Simulation summary

TaP (space group P-6m2) by SCAN => density of states within about 0.2 eV of the Fermi level 0.138 states/eV per atom
Sn2NiPd (space group Pmc21, No. 26), -1.5% uniaxial strain along [010] by DFT (PBEsol) => density of states within about 0.2 eV of the Fermi level 0.278 states/eV per atom, uniaxial stress, positive in tension -0.591 GPa